Calculated properties

formula & symmetry & case & functional & κ$_L$,c (300 K, BTE, HSE06) [W m⁻¹ K⁻¹] \\
\hline
BiB$_3$O$_6$ & C2, No. 5 & temperature: 300 & HSE06 & 2.59 \\